crystal & case & functional & remark & mean formation energy per adsorbate at 0.9 per nm², against SiH$_{4}$(g) and H$_{2}$(g) [eV] & mean formation energy per adsorbate at 2.7 per nm², against SiH$_{4}$(g) and H$_{2}$(g) [eV] & mean formation energy per adsorbate at 5.4 per nm², against SiH$_{4}$(g) and H$_{2}$(g) [eV] & mean formation energy per adsorbate at 8.1 per nm², against SiH$_{4}$(g) and H$_{2}$(g) [eV] & mean formation energy per adsorbate at 13.6 per nm², against SiH$_{4}$(g) and H$_{2}$(g) [eV] & mean formation energy per adsorbate at 16.3 per nm², against SiH$_{4}$(g) and H$_{2}$(g) [eV] \\
\hline
layer of SiH adsorbed on the silicon/titanium-terminated (131) face of TiSi$_{2}$ in the C54 structure (indexed with a < b < c) & 1.11 nm² surface supercell & optB88-vdW//rev-vdW-DF2 & not checked against measurements & -0.89 & -0.81 & -0.60 & -0.50 & -0.20 & 0.05 \\